rhombohedral GeSi₅ (R3), neutral Si antisite on the Ge site (site 1 of 2), supercell of 48 atoms by DFT-r2SCAN => average displacement of first-nearest-neighbor atoms away from the defect site -0.034 Å, maximum atomic displacement in the host lattice 0.034 Å
Hf5TiN6 (P2/m), neutral Hf vacancy (site 2 of 3), 24-atom cell by DFT-r2SCAN => average displacement of first-nearest-neighbor atoms away from the defect site 0.102 Å, maximum atomic displacement in the host lattice 0.112 Å
MgY2AlN (P4/mmm), neutral Y vacancy, 30-atom cell by DFT-r2SCAN => average displacement of first-nearest-neighbor atoms away from the defect site 0.136 Å, maximum atomic displacement in the host lattice 0.346 Å
orthorhombic BaAg₂VS₄ (I222), neutral Ag-site vacancy, supercell of 32 atoms by DFT-PBEsol => average displacement of first-nearest-neighbor atoms away from the defect site 0.051 Å, maximum atomic displacement in the host lattice 0.339 Å
monoclinic SnSi₃Ge₄ (Pm), neutral Si-site vacancy (site 1 of 6), supercell of 32 atoms by DFT-r2SCAN => average displacement of first-nearest-neighbor atoms away from the defect site -0.161 Å, maximum atomic displacement in the host lattice 0.463 Å
cubic CuPtSb (F4̄3m), neutral Cu-site vacancy, supercell of 24 atoms by DFT-r2SCAN => average displacement of first-nearest-neighbor atoms away from the defect site 0.032 Å, maximum atomic displacement in the host lattice 0.032 Å
rhombohedral SrHgO₂ (R3̄m), neutral Hg antisite on the Sr site, supercell of 28 atoms by DFT-PBEsol => average displacement of first-nearest-neighbor atoms away from the defect site -0.066 Å, maximum atomic displacement in the host lattice 0.071 Å
WPt6Zn (P4/mmm), neutral W vacancy, 32-atom cell by DFT-r2SCAN => average displacement of first-nearest-neighbor atoms away from the defect site 0.013 Å, maximum atomic displacement in the host lattice 0.065 Å
La2RhAu3Zn4 (P-4m2), neutral La-on-Zn antisite (site 2 of 3), 30-atom cell by DFT-r2SCAN => average displacement of first-nearest-neighbor atoms away from the defect site 0.235 Å, maximum atomic displacement in the host lattice 0.238 Å
triclinic Y₃Pt₈Cu (P1), neutral Pt-site vacancy (site 4 of 4), supercell of 36 atoms by DFT-PBEsol => average displacement of first-nearest-neighbor atoms away from the defect site -0.056 Å, maximum atomic displacement in the host lattice 0.254 Å
orthorhombic Ta₂VRu₅ (Pbam), neutral Ta antisite on the vanadium site, supercell of 32 atoms by DFT-r2SCAN => average displacement of first-nearest-neighbor atoms away from the defect site 0.054 Å, maximum atomic displacement in the host lattice 0.071 Å
monoclinic Sc₂S₃ (C2/c), neutral Sc-site vacancy (site 1 of 2), supercell of 30 atoms by DFT-r2SCAN => average displacement of first-nearest-neighbor atoms away from the defect site 0.049 Å, maximum atomic displacement in the host lattice 0.098 Å
orthorhombic V₂W₂CN₃ (Fmm2), neutral N-site vacancy (next to 4 V and 2 W), supercell of 24 atoms by DFT-r2SCAN => average displacement of first-nearest-neighbor atoms away from the defect site 0.022 Å, maximum atomic displacement in the host lattice 0.038 Å
monoclinic Sc₆AlN₇ (C2/m), neutral Sc-site vacancy (site 3 of 3), supercell of 42 atoms by DFT-r2SCAN => average displacement of first-nearest-neighbor atoms away from the defect site 0.150 Å, maximum atomic displacement in the host lattice 0.217 Å
tetragonal Ti₂Al₅ (I4/mmm), neutral Al antisite on the Ti site, supercell of 35 atoms by DFT-r2SCAN => average displacement of first-nearest-neighbor atoms away from the defect site -0.026 Å, maximum atomic displacement in the host lattice 0.095 Å
orthorhombic Nb₃GaC (Cmcm), neutral Ga-site vacancy, supercell of 30 atoms by DFT-r2SCAN => average displacement of first-nearest-neighbor atoms away from the defect site -0.038 Å, maximum atomic displacement in the host lattice 0.133 Å